Calculated properties

According to PBEsol, CdAg2SiSe4 (I-42m, No. 121) (uniaxial strain ∥ [001]: -1%) has a min. optical phonon freq. at Γ (imag. as negative) of 25.13 cm-1. At the PET-OMAD-S+D3(BJ) (machine-learned potential) level, ScLiC (F-43m, No. 216) shows a min. optical phonon freq. at Γ (imag. as negative) of 472.4 cm-1, a directionally averaged lattice thermal conductivity κ_L at room temperature of 41.83 W/m·K and a mean phonon thermal conductivity κ_ph at room temperature, excluding phonon-isotope scattering of 42.63 W/m·K. According to r2SCAN, ordered HgSe0.5Te0.5 (P3m1, No. 156) (uniaxial strain ∥ [1-100]: +1.5%) has a min. optical phonon freq. at Γ (imag. as negative) of 15.85 cm-1. According to r²SCAN+rVV10, Sn2CdI6 (C2/m, No. 12) (uniaxial strain ∥ [100]: -0.5%) has a min. optical phonon freq. at Γ (imag. as negative) of 20.47 cm-1. At the PET-OMat-S (machine-learned potential) level, RuCoNbSi2 (I-4m2, No. 119) (cell parameters taken from NbCoNiSi2) shows a min. optical phonon freq. at Γ (imag. as negative) of 145.4 cm-1. According to MACE-MPA-0 (machine-learned potential), Cd2Si2P3As (C2) has a min. optical phonon freq. at Γ (imag. as negative) of 60.30 cm-1. According to SevenNet-0 (machine-learned potential), SnAu (Pnma, No. 62) has a min. optical phonon freq. at Γ (imag. as negative) of 29.82 cm-1. At the HSE06 level, WNb2B6 (R-3m, No. 166) shows a min. optical phonon freq. at Γ (imag. as negative) of 108.7 cm-1. According to PBEsol, stannite-type HgCu2GeS4 (uniaxial strain ∥ [110]: -0.75%) has a min. optical phonon freq. at Γ (imag. as negative) of 44.21 cm-1. According to MACE-MPA-0 (machine-learned potential), Co2LaSi (R-3m, No. 166) has a min. optical phonon freq. at Γ (imag. as negative) of 67.11 cm-1. According to PET-MAD-S 1.6 (machine-learned potential), YZn3 (Pm-3m, No. 221) has a min. optical phonon freq. at Γ (imag. as negative) of 34.11 cm-1. According to PBEsol, VCr3B2 (Fmm2) (+1.6% uniaxial strain along [001], other dimensions held) has a min. optical phonon freq. at Γ (imag. as negative) of -129.7 cm-1. According to optB88-vdW, PdSe2 (P2_1/c, No. 14) ((001) in-plane biaxial strain of +1%) has a min. optical phonon freq. at Γ (imag. as negative) of 57.04 cm-1. According to GFN1-xTB (tight binding), Ti6N (P-31m, No. 162) ((0001) in-plane biaxial strain of +0.5%) has a min. optical phonon freq. at Γ (imag. as negative) of 165.3 cm-1. At the PET-OMat-S (machine-learned potential) level, CuIrHf2 (Fm-3m, No. 225) shows a min. optical phonon freq. at Γ (imag. as negative) of 51.13 cm-1. At the MACE-MPA-0 (machine-learned potential) level, ordered InP0.5As0.5 (P3m1, No. 156) (cell parameters taken from In2PSb) shows a min. optical phonon freq. at Γ (imag. as negative) of 41.78 cm-1. At the HSE06 level, Mn2Ge (P6_3/mmc, No. 194) ((0001)-plane biaxial strain: +1%, cell clamped out of plane) (remark: doubtful) shows a min. optical phonon freq. at Γ (imag. as negative) of 62.70 cm-1. According to HSE06, Ca2NiPtN (P4/mmm) has a min. optical phonon freq. at Γ (imag. as negative) of 53.10 cm-1. At the MACE-MPA-0 (machine-learned potential) level, Al6Si5 (R-3c, No. 167) ((0001) in-plane biaxial strain of -2.4%) shows a min. optical phonon freq. at Γ (imag. as negative) of 62.21 cm-1. At the PBEsol level, Ti2Nb2CN2 (Imm2, No. 44) shows a min. optical phonon freq. at Γ (imag. as negative) of 175.2 cm-1, an electron-phonon interaction constant lambda of 0.559 and an electronic mean free path at room temperature of 3.509 nm. According to r2SCAN, ordered CdS0.25Te0.75 (Pmm2, No. 25) has a min. optical phonon freq. at Γ (imag. as negative) of 33.26 cm-1, a directionally averaged lattice thermal conductivity κ_L at room temperature of 4.018 W/m·K and a mean phonon thermal conductivity κ_ph at room temperature, excluding phonon-isotope scattering of 4.069 W/m·K. According to r2SCAN, theta-Al2O3 (C2/m) (+1% biaxial strain in the (001) plane) has a min. optical phonon freq. at Γ (imag. as negative) of 197.6 cm-1, a ⟨ε_∞⟩ of 2.978 and a zero-frequency electronic refractive index (directional average) of 1.726. In the lab, unstrained Al2O3 (R-3c) shows an electronic permittivity of 3.1 (single crystal, 300 K). In the lab, unstrained Al2O3 (corundum, R-3c) shows a refractive index of 1.768 (at 589.3 nm, birefringent). At the PBEsol level, ordered In0.75Ga0.25As0.25Sb0.75 (R3m, No. 160) shows a min. optical phonon freq. at Γ (imag. as negative) of 28.59 cm-1. According to r2SCAN, BiPb2Cd2As3 (C2, No. 5) (cell parameters taken from Cd2Sn2BiAs3) has a min. optical phonon freq. at Γ (imag. as negative) of 22.29 cm-1. At the HSE06 level, CuLaCa (Cmcm, No. 63) shows a min. optical phonon freq. at Γ (imag. as negative) of 46.79 cm-1. At the PBEsol level, Zn4Cd3S6Se (R3m, No. 160) shows a min. optical phonon freq. at Γ (imag. as negative) of 26.65 cm-1. According to r2SCAN, Al3N2Sb (I-4m2) has a min. optical phonon freq. at Γ (imag. as negative) of -97.91 cm-1. At the PBEsol level, SnIrTe (P2_1/c, No. 14) (cell parameters taken from IrSnSe) shows a min. optical phonon freq. at Γ (imag. as negative) of 67.89 cm-1. At the HSE06 level, AgCa2LiBr6 (R3, No. 146) shows a min. optical phonon freq. at Γ (imag. as negative) of 38.35 cm-1. According to r2SCAN, WIr2Ni (I4/mmm) has a min. optical phonon freq. at Γ (imag. as negative) of 128.2 cm-1. At the r2SCAN level, Al3GaBSb5 (R3m, No. 160) shows a min. optical phonon freq. at Γ (imag. as negative) of 38.01 cm-1. According to PBEsol, Bi3Cd2Mg2Cs (P4mm, No. 99) has a min. optical phonon freq. at Γ (imag. as negative) of 15.78 cm-1.